| Crystal | Space group | Case | Theory | Remark | Result |
|---|---|---|---|---|---|
| wurtzite BeO | P63mc | C on Be's site, charge +2, no free-carrier scattering, 1e20 defects/cm³ | HSE06 (partly with r²SCAN force constants) + T-matrix and Boltzmann transport | the same calculation in r2SCAN missed its lab check on dopants that give free carriers | mean phonon-defect scattering rate from the mass change alone (3 THz) 0.0052 ns⁻¹; mean phonon-defect scattering rate from the mass change alone (4 THz) 0.017 ns⁻¹; mean phonon-defect scattering rate from the mass change alone (6 THz) 0.097 ns⁻¹; mean phonon-defect scattering rate from the mass change alone (8 THz) 0.38 ns⁻¹; mean phonon-defect scattering rate from the mass change alone (12 THz) 3.1 ns⁻¹; mean phonon-defect scattering rate from the mass change alone (16 THz) 3.2 ns⁻¹ |
| CH3CCH* → CH3CC* + H* on Al/Rh-terminated RhAl(110) | - | - | rev-vdW-DF2 | - | C-H distance in the transition state (breaking bond) 1.55 Å; magnitude of the transition state's imaginary frequency (rigid slab) 854 cm-1; net Bader charge on the adsorbate in the transition state -0.60 e; zero-point correction to the forward barrier -0.17 eV |